Computed values

According to DFT-r2SCAN, a-N40W10Zr50 (remark: a learned potential made the glass; some cells are partly ordered; this method failed its lab check) has a total thermal conductivity (T = 600 K) of 5.74 W/(m·K).
At the DFT-r2SCAN level, amorphous Ni44Au31P25 alloy (remark: a learned potential made the glass; the alloy has partly unmixed; this method failed its lab check) shows a total thermal conductivity (T = 100 K) of 1.90 W/(m·K), a total thermal conductivity (T = 150 K) of 2.74 W/(m·K), a total thermal conductivity (T = 200 K) of 3.55 W/(m·K), a total thermal conductivity (T = 250 K) of 4.34 W/(m·K), a total thermal conductivity (T = 400 K) of 6.69 W/(m·K) and a total thermal conductivity (T = 500 K) of 8.27 W/(m·K).
According to DFT-r2SCAN, a-B40Ni60 (remark: a learned potential made the glass; this method failed its lab check) has a total thermal conductivity (T = 600 K) of 9.56 W/(m·K).
According to DFT-r2SCAN, amorphous Mo52Ta26Ti22 alloy (remark: a learned potential made the glass; some cells are partly ordered; this method failed its lab check) has a total thermal conductivity (T = 100 K) of 2.34 W/(m·K), a total thermal conductivity (T = 150 K) of 3.36 W/(m·K), a total thermal conductivity (T = 200 K) of 4.35 W/(m·K), a total thermal conductivity (T = 250 K) of 5.36 W/(m·K), a total thermal conductivity (T = 400 K) of 8.42 W/(m·K) and a total thermal conductivity (T = 500 K) of 10.5 W/(m·K).